We ran HSE06//r2SCAN+rVV10 on the removal of one surface atom as ZrF4(g) on fluorinated m-ZrO2(001) (7.5 bridging F nm⁻²) after exchange of 2.8 O nm⁻² for 2 F apiece (1.07 nm² slab cell) (remark: not checked against measurements; a rebuilt layer, which a real surface needn't reach; an upper bound) and found that its E_rem, lowest value among the sites found, any ligands sourced from the surface is 3.38 eV.
We ran PBEsol on r2SCAN geometries on Mg diffusing by the vacancy mechanism in Nb2N (diniobium nitride) (No. 162) (Nb-site substitutional–vacancy pair, vacancy also on the Nb site) (remark: the same calculation in r2SCAN missed its lab check) and found that its activation energy for diffusion with a frozen-in vacancy concentration is 3.24 eV.